[LDA] Au₂Sb (P6₃/mmc): E_form = 0.00 eV atom⁻¹
[PBEsol] Cd₃Pt₄Li (I4/mmm): lowest zone-center optical phonon frequency (negative if imaginary) = 68.62 cm^-1
[LDA] MgCdPb2As4 (I-4) (remark: doubtful: it includes the strain energy of another functional's geometry): E_form = -0.01 eV atom⁻¹
[PET-OMAD-S (machine-learned potential)] half-Heusler LiMgAs: polycrystalline P-wave velocity = 5.648 km s⁻¹, transverse elastic wave velocity in the polycrystal = 3.348 km s⁻¹, elastic Debye temperature θ_D = 410.8 K
[PBEsol] InGa₂AlSb₄ (C2/m): theoretical VBM–CBM gap = 0.00 eV
[optB88-vdW] B1 indium mononitride, -3% uniaxial strain along [110]: mean density of states in a window of roughly ±0.2 eV centred on E_F = 0.080 states/eV per atom, E_strained − E_unstrained = 10.13 meV per atom, uniaxial stress (+ tensile, − compressive) = -8.281 GPa
[AM05] BeCu₂ (I4/mmm) (remark: doubtful): Fermi velocity averaged over the Fermi surface = 9.840 10⁵ m/s
[r2SCAN] GaAlN₂ (Pmmn), at 4 GPa: cell parameter a = 2.908 Å, length of lattice vector b = 4.108 Å, cell parameter along the c axis = 5.825 Å, theoretical density = 5.953 g/cc, mean nearest-neighbour distance = 2.027 Å, minimum first-shell distance around Al = 2.010 Å
[r2SCAN] Ag2HgSnS3Se (Cm): cell parameter a = 8.290 Å, length of lattice vector b = 8.165 Å, cell parameter along the c axis = 7.298 Å, theoretical density = 5.781 g/cc, mean nearest-neighbour distance = 2.490 Å, cell angle beta (conventional cell) = 124.3 degrees
[PBEsol] La₃CSb (Pm3̄m): lowest zone-center optical phonon frequency (negative if imaginary) = 86.31 cm^-1
[PBEsol+SOC] spinel MgV2O4 (Fd-3m), +1% biaxial strain in the (001) plane (remark: not the ground state): net magnetic moment μ = 0.55 μB per atom
[r2SCAN+D3(BJ)] gray elemental selenium (remark: doubtful: two programs disagree under rev-vdW-DF2): cell parameter a = 4.317 Å [observed: a = 4.366, c = 4.954 Å (γ, A8, 298 K)]
[r2SCAN] indium orthovanadate-V: static ε_r = 29.8
[r2SCAN] TiCu₂Al (Fm3̄m), -1.5% uniaxial strain along [110]: theoretical density = 6.302 g/cc, mean nearest-neighbour distance = 2.575 Å, minimum first-shell distance around Cu = 2.574 Å, distance from copper to the furthest atom in its first coordination sphere = 2.597 Å, mean transverse normal strain = 0.511 %
[SCAN] HfNbF6 (Fm-3m) (remark: doubtful: it includes the strain energy of another functional's geometry): E_form = -3.18 eV atom⁻¹
[r2SCAN] SrZrPb₂O₇ (C2) (remark: without LO-TO splitting): ω_max(Γ) = 696 cm^-1
[r2SCAN+SOC] Mg₂PtAg (P4/mmm): theoretical VBM–CBM gap = 0.00 eV
[r2SCAN] In₅Br₃I₂ (C2/m): CBM effective mass = 0.28 m_e
[HSE06] In₂AlGaSe₄ (I4̄2m): bulk modulus K = 31 GPa
[HISS+SOC] Ba₄As (Pm3̄m): mean density of states in a window of roughly ±0.2 eV centred on E_F = 0.981 states/eV per atom
[r2SCAN] BeOsGe (I4mm) (remark: without LO-TO splitting): ω_max(Γ) = 487 cm^-1
[HSE06] BeAg2SnTe2Se2 (C2): E_form = -0.38 eV atom⁻¹
[PBEsol] CoPt3 (C2/m), +2.4% biaxial strain in the (001) plane: lowest zone-center optical phonon frequency (negative if imaginary) = 82.39 cm^-1
[LDA] Ta₁₀CoCu (C2/m): net magnetic moment μ = 0.03 μB per atom
[MACE-MPA-0 (machine-learned potential)] Ta2NbSn3Se6 (P-62m): average volume per atom = 24.2 Å³/atom
[PBEsol] CuGaGe (F4̄3m): E_form = -0.02 eV atom⁻¹
[r2SCAN+D4] Rb₂Cs₂ThO₄ (C2/m): E_form = -2.22 eV atom⁻¹
[MS0] BaCaSn (P4/nmm): average volume per atom = 39.2 Å³/atom
[LDA (VWN)] Ir2CuAl (P4/mmm): mean density of states in a window of roughly ±0.2 eV centred on E_F = 0.947 states/eV per atom, Fermi velocity averaged over the Fermi surface = 3.059 10⁵ m/s
[HSE06] LuVS4 (C2/c): E_form = -1.23 eV atom⁻¹
[PBEsol] RuPd (R3̄m): in-plane ρ_0 × λ (⊥ c) = 4.859 10⁻¹⁶ Ω m², ρ_0 × λ (∥ c) = 4.409 10⁻¹⁶ Ω m²
[r2SCAN] Mg3Y3AuSi2 (P-62m): average volume per atom = 21.7 Å³/atom